Calculated properties

Calculations on an interstitial C atom in beta-silicon nitride (P6$_3$/m, no. 176) (charge +4, Cs symmetry, local vibrational mode: the 2nd highest of 2) with HSE06 at r2SCAN's lattice yield a harmonic vibrational frequency of 1424 cm^-1.
With PBEsol, we obtain for the band of the Si-O stretch of OH bonded to Si (mixed with the bend of OH bonded to Si; motion of the slab's own bonds; 3 modes per cell) at the reacting site before the step Hf-O-H* + HfCl4 → Hf-O-HfCl3* + HCl (earlier: HfCl4 binds at O-H and loses Cl as HCl, then H2O replaces the grafted group's Cl with OH, releasing HCl (three times)) on (101)-oriented alpha-cristobalite SiO$_2$ with 4.9 Q3 Si-OH surface sites per nm² (cell area 1.6 nm²) (remark: such values missed their lab check in r2SCAN+rVV10) a harmonic vibrational frequency (intensity-weighted average) of 930 cm^-1.
With r2SCAN+rVV10, we obtain for the band of the O-C stretch of CH3 bonded to O (mixed with the rock of CH3 bonded to O; the higher in wavenumber of 2 such; one mode per cell) at the reacting site after the step O-H* + Hf(OMe)4 → O-Hf(OMe)3* + MeOH on hydroxylated alpha-Al$_2$O$_3$ (0001) carrying 15.3 × 10¹⁴ bridging OH/cm² (cell area 1.4 nm²) (remark: such values missed their lab check in r2SCAN+rVV10; the product may have lower forms) a harmonic frequency of 1192 cm^-1 and an ω$_{harm}$ (D in place of H) of 1187 cm^-1.
With HSE06 at r2SCAN's lattice, we obtain for a substitutional Bi impurity paired with an interstitial N atom in diamond cubic silicon (charge 0, Cs symmetry, local vibrational mode: the highest of 3) a harmonic mode frequency ω (64-site supercell, Brillouin zone sampled at one point) of 1048 cm^-1.
With r2SCAN, we obtain for Si on Hf's site next to Zr on Hf's site in monoclinic HfO2 (P21/c) (charge 0, C1 symmetry, local vibrational mode: the 2nd highest of 2, mainly a stretch of O-Si) (remark: its lab check passed, but had no case like this; the structure may be metastable in r2SCAN; may lie within the host's longitudinal optical band) a harmonic vibrational frequency of 862 cm^-1, a harmonic vibrational frequency with silicon-30 substituted for the defect's silicon-28 atom of 855 cm^-1 and a harmonic vibrational frequency with ¹⁸O substituted for ¹⁶O at an O site 1.66 Å from the defect Si atom of 836 cm^-1.
Calculations on Si on Ga's site in wurtzite GaN (P63mc) (charge +1, C3v symmetry, local vibrational mode: the highest of 5, 2-fold degenerate) with HSE06 at r2SCAN's lattice (remark: may lie within the host's longitudinal optical band) yield a harmonic vibrational frequency of 784 cm^-1.
Calculations on Mg on Si's site next to interstitial C in 4H-SiC (P63mc) (4H polytype, charge -2, Cs symmetry, local vibrational mode: the highest of 3, mainly a stretch of C-C) with r2SCAN yield a harmonic vibrational frequency of 1620 cm^-1, a harmonic wavenumber ν̃ with the defect's carbon-12 atom replaced by carbon-13 of 1589 cm^-1 and a harmonic wavenumber for ¹²C → ¹³C substitution at a site 1.33 Å from the C atom of the defect of 1589 cm^-1.
With HSE06 at r2SCAN's lattice, we obtain for Al-site Sc paired with an interstitial H atom in wurtzite aluminum nitride (P6$_3$mc, no. 186) (charge +1, Cs symmetry, local vibrational mode: the highest of 3, mainly a stretch of N-H) a harmonic vibrational frequency of 3305 cm^-1.
With PBEsol, we obtain for the band of the skeletal bend at Mo bonded to Cl, Ge and two O (one mode per cell) at the reacting site after the step Ge-H* + MoO2Cl2 → Ge-MoO2Cl* + HCl on H-terminated Ge(100)-(2×1) (one H per dimer atom) (cell area 1.3 nm²) (remark: the product may have lower forms) a harmonic frequency of 324 cm^-1.